Computed values

With MACE-MPA-0 (machine-learned potential), we obtain for the V_Pt^0 defect (site 3 of 4) in Pt4S4Se3Te (Pm) (24-atom cell, μ_i = μ_i(pure element)) (remark: doubtful: it includes the strain energy of another functional's geometry) a formation energy E_f of 2.40 eV.
Calculations on CoCuMo2Ni4 (P4/mmm) with DFT-PBEsol yield a net spin moment of 0.38 μB/atom.
With DFT (r2SCAN), we obtain for CHf3N4Zr2 (I4/mmm) a unit-cell edge length a of 3.234 Å and a c of 22.88 Å.
Calculations on Au3In2Pd4(001) surface (C2/m) (slab thickness = 8.3 Å) with MVS (remark: doubtful) yield a density of states within about 0.2 eV of the Fermi energy of 0.341 states/eV per atom.
Calculations on a (110) film of FeP4 (about 9 Å thick, with As for the outermost P) with DFT (LDA) yield a calculated band-gap energy of 0.55 eV.
With PET-MAD-S 1.6 (machine-learned potential), we obtain for V4N5 (I4/m) a modulus of rigidity (Hill average) of 160.9 GPa, a polycrystalline Young's modulus (Hill) of 402.8 GPa, a C11 of 429.0 GPa, a C12 of 141.6 GPa, a C13 of 175.2 GPa and a C33 of 643.6 GPa.
With MS2, we obtain for the Sb_W defect in F6Fr2W (Fm-3m) (substitution level 1/4) (remark: doubtful: it includes the strain energy of another functional's geometry) a substitutional energy of -1.63 eV.
With TM, we obtain for the Sb_Te defect (6-fold site) in O9Te4 (R-3) (substitution level 1/8) (remark: doubtful) a net spin magnetic moment per cell of 0.999 Bohr magnetons.
With hybrid DFT (HSE06), we obtain for IrLa2Pd (P4/mmm) a density of states within about 0.2 eV of the Fermi energy of 0.389 states/eV per atom and a Fermi velocity averaged over the Fermi surface of 7.557 10⁵ m/s.
Calculations on the Be_W^0 defect in Be12W (I4/mmm) (supercell of 52 atoms, under tungsten-rich conditions) with hybrid DFT (HSE06) (remark: doubtful: it includes the strain energy of another functional's geometry) yield a formation energy E_f of 2.63 eV.
Calculations on Ba3Gd4O9 (R3) with EV93 yield a highest spin magnetic moment among all atomic sites of 6.758 Bohr magnetons.
With hybrid DFT (HSE06), we obtain for MgPb4Se5(100) surface (C2/m) (slab thickness = 6.1 Å) a γ_surf of 0.34 J m-2.
Calculations on CuIn3(110) surface (P21/m) (slab thickness = 3.5 Å) with hybrid DFT (HSE06) (remark: doubtful: it includes the strain energy of another functional's geometry) yield a γ_surf of 0.60 J m-2.
With DFT-PBEsol, we obtain for the Sb_Sn defect in In7Sn2 (P-31m) (substitution level 1/6) a substitutional energy of 0.20 eV.
Calculations on Ga2Mg5Rh4(001) surface (P-1) (slab thickness = 7.5 Å) with optB86b-vdW (remark: doubtful: it includes the strain energy of another functional's geometry) yield a γ_surf of 1.77 J m-2.
With DFT (r2SCAN), we obtain for the H_i^0 defect in Rh3Zn (P63/mmc) (supercell size: 24 atoms) a density of states within about 0.4 eV of the Fermi energy of 1.062 states/eV per atom.